Simulation summary

According to transition-state theory with Eckart tunneling on ωB97M-V//ωB97X-D3(BJ), the protonolysis reaction MoOF4(g) + HCl(g) → MoOClF3(g) + HF(g) (remark: this method missed its lab check on rates; part of the path wasn't followed, so the barrier may be higher) has a log10 of the high-pressure-limit rate constant (cm³ molecule⁻¹ s⁻¹) at 100 °C of -20.2, a log10 of the high-pressure-limit rate constant (cm³ molecule⁻¹ s⁻¹) at 200 °C of -18.7, a log10 of the high-pressure-limit rate constant (cm³ molecule⁻¹ s⁻¹) at 300 °C of -17.7 and a log10 of the high-pressure-limit rate constant (cm³ molecule⁻¹ s⁻¹) at 400 °C of -16.9.